Calculated properties

a 3-atom Cu cluster on bare cubic TaN(100), distorted, lowest form found, unreacted with the surface | GGA-PBEsol (remark: the same calculation in r2SCAN+rVV10 missed its lab check; a soft, vacancy-free slab, unlike the real crystal) | −E_form per atom of the adsorbed cluster, relative to isolated adatoms (positive = stable): 0.63 eV | energy to remove one atom from the cluster as an isolated adatom: 0.94 eV | energy per atom above the bulk-metal reference: 1.05 eV | Eb = (E_slab + n E_atom − E_cluster/slab)/n: 3.02 eV
van der Waals stack of 5 MoS2 sheets in the order AbA, BaB, AcA, CbC, BcB, site letters run upward through the stack, cations lowercase and anions uppercase | rev-vdW-DF2 (remark: not checked against measurements) | difference in mean electrostatic potential at the atomic sites (layer 2 minus layer 1, counted from the bottom): 9.0 mV | difference in mean electrostatic potential at the atomic sites (layer 3 minus layer 2, counted from the bottom): -61.7 mV | difference in mean electrostatic potential at the atomic sites (layer 4 minus layer 3, counted from the bottom): -63.5 mV | difference in mean electrostatic potential at the atomic sites (layer 5 minus layer 4, counted from the bottom): -10.3 mV
hexagonal La2O3 (P-3m1, #164), O–Zr complex (O_i–Zr_La), charge -1, C3 but nearly C3v symmetry, local vibrational mode: the highest of 2, an asymmetric Zr-O-O stretch | HSE06 at r2SCAN's lattice (remark: its lab check passed, but had no case like this) | mode frequency (harmonic): 747 cm⁻¹
gaseous ZrF4(PMe3), name: tetrafluoro(trimethylphosphine)zirconium | ωB97M-V//ωB97X-D3(BJ) (remark: not checked against measurements; the ion is at best metastable) | vertical detachment energy (VDE) of the anion: 0.88 eV